## MgHgI2 (R-3m), (11-20) surface, 10.2 Å film
DFT-r2SCAN results
electron affinity: 3.09 eV

## YNiCuSi2 (I-4m2)
mBEEF results
density of states within about 0.4 eV of the Fermi level: 0.390 states/eV per atom